Calculated properties

compound, space group, case, functional, remark, mean electron mass [m_e]
NaAlSiS4, I-4, -, GGA-PBEsol, doubtful: two programs disagree under PBEsol, 1.34
hexagonal AuYO2, "P63/mmc, No. 194", "uniaxial [11-20] strain of +3%, laterally clamped", AM05, -, 0.46